Calculated properties

Calculations on the 6-cation-layer rutile (P42/mnm) TiO2(110) slab in vacuum (2×1 cell, bare, doped with 2 Ga for Ti and 1 O vacancy per 38 Å² cell, dopants in the second cation layer) with PBEsol on r²SCAN+rVV10 geometries (remark: not checked against measurements) yield a solution energy (taking up β-Ga2O3 and giving off rutile TiO2) of 0.896 eV per Ga and a doping-induced change in the vacuum level difference (dopant-side surface minus opposite surface) of 0.40 eV.